Crystal	Symmetry	Case	Method	Result
Hf5MoN6 (10-10)	P-62m, #189	13.8 Å film	PET-OMat-S (machine-learned potential)	surface energy 1.92 J/m²
Tl2InBiBr6	R3, #146	-	r2SCAN meta-GGA	lattice constant a 8.146 angstrom; unit-cell edge length c 20.56 angstrom